First-principles data

Within r²SCAN, Li2SrMn2N2 [I41/amd] is found to have a V/N of 14.3 Å3/atom.